Calculated properties

compound  symmetry  functional  enthalpy of formation [eV per atom]
Y₂AuIn  Fm3̄m  r2SCAN+rVV10  -0.72
MnPt₅  P4/mmm  r2SCAN  -0.35
Y₅AuTe₄  I4/m  r2SCAN+rVV10  -1.46
RbCO₂N₅  Cc  r2SCAN+rVV10  -0.18